Computed values

trigonal magnesium zinc fluoride Mg₂ZnF₆ in P3̄m1 | r²SCAN | rms displacement along one axis at 298 K (Mg) 0.086 Å | rms displacement along one axis at 298 K (Zn) 0.091 Å | rms displacement along one axis at 298 K (F) 0.095 Å